Crystal & System & Method & Remark & Mean ICOHP of the intact back bonds to Ge before the modification (surface Ge bonded to 1 H of the added atoms) [eV] & Mean ICOHP of the intact back bonds to Ge after the modification (surface Ge bonded to 1 H of the added atoms) [eV] \\
\hline
H-covered Ge(100) at 4.7 H atoms/nm², starting from the clean p(2×2) buckled-dimer surface & in-plane supercell area: 1.28 nm2 & r2SCAN+rVV10 & from a provisional projection & -4.86 & -5.06 \\